Calculated properties

compound, space group, system, method, remark, result
TiAgAl3, P3m1, at 5 GPa, r2SCAN, -, a 4.264 Å; c 5.457 Å; D_calc 4.575 g/cm³; mean nearest-neighbor separation 2.588 Å; min. Al–1NN distance 2.534 Å; d_max from Al to its first coordination shell 3.054 Å
CaMgCo2Si2, P-3m1, -, PBEsol, -, enthalpy of formation -0.46 eV/atom
C6H7NS3, "P21/m, monoclinic", -, HISS, -, CBM effective mass 1.61 mₑ
MgAg2C2O6, "P-3, trigonal", -, mBEEF, doubtful, hole conductivity effective mass (directional harmonic mean) 2.285 mₑ